Calculated properties

[MACE-MPA-0 (machine-learned potential)] ZnCsAs3O6 [R3, No. 146]: elastic modulus C11 = 5.35 GPa, elastic modulus C12 = 7.91 GPa, elastic modulus C13 = 3.34 GPa, elastic modulus C33 = 73.74 GPa, elastic modulus C44 = 3.90 GPa